DFT results

- perovskite BaZrO3 with 1 Zr replaced by Ta and 1 O by N in a supercell of 8 formula units, minimum-energy configuration among those sampled, fully optimized, P4 symmetry, a ≤ b ≤ c in pseudocubic notation: DFT (LDA) (remark: the same calculation in r2SCAN+rVV10 missed its lab check) wavenumber of the soft transverse optical phonon polarised along a 108 cm^-1, soft-mode frequency (E ∥ b) 108 cm^-1, soft-mode frequency ωs in the c direction 125 cm^-1, soft-mode share of the a-axis lattice permittivity 0.12, soft-mode dielectric strength normalised to the sum over all polar phonons (E ∥ b) 0.12, soft-mode fraction of the ionic dielectric constant along c 0.28
- Ba3Hf2O7 member of the Ruddlesden-Popper homologous series, (001) film at -2% biaxial strain, space group Ccce, the ideal Ruddlesden-Popper cell's axes a ≤ b: r2SCAN+rVV10 (remark: this method missed its lab check; its symmetry isn't settled; r2SCAN+rVV10 missed a lab check of how strain shifts anatase's soft mode) wavenumber of the soft transverse optical phonon polarised along a 123 cm^-1, soft-mode frequency (E ∥ b) 123 cm^-1, soft-mode frequency ωs in the c direction 135 cm^-1, soft-mode share of the a-axis lattice permittivity 0.13, soft-mode dielectric strength normalised to the sum over all polar phonons (E ∥ b) 0.13, soft-mode fraction of the ionic dielectric constant along c 0.28
- perovskite SrHfO3 supercell of 8 formula units with 1 Hf replaced by Zn and 1 O removed, minimum-energy configuration among those sampled, fully optimized, P1 symmetry, a ≤ b ≤ c in pseudocubic notation: r2SCAN+rVV10 (remark: this method missed its lab check) wavenumber of the soft transverse optical phonon polarised along a 196 cm^-1, soft-mode frequency (E ∥ b) 215 cm^-1, soft-mode frequency ωs in the c direction 215 cm^-1, soft-mode share of the a-axis lattice permittivity 0.11, soft-mode dielectric strength normalised to the sum over all polar phonons (E ∥ b) 0.09, soft-mode fraction of the ionic dielectric constant along c 0.10
- perovskite-type SrZrO3 in which hafnium replaces 2 of the zirconium atoms in 8 formula units, unstressed P21/m structure, one quasi-random configuration, a ≤ b ≤ c in pseudocubic notation: DFT-PBEsol (remark: the same calculation in r2SCAN+rVV10 missed its lab check; its force constants are noisier than usual) wavenumber of the soft transverse optical phonon polarised along a 104 cm^-1, soft-mode frequency (E ∥ b) 141 cm^-1, soft-mode frequency ωs in the c direction 141 cm^-1, soft-mode share of the a-axis lattice permittivity 0.11, soft-mode dielectric strength normalised to the sum over all polar phonons (E ∥ b) 0.12, soft-mode fraction of the ionic dielectric constant along c 0.12